Simulation summary

1. Sc2BiTe in R-3m, no. 166: DFT (LDA) E_form -1.00 eV per atom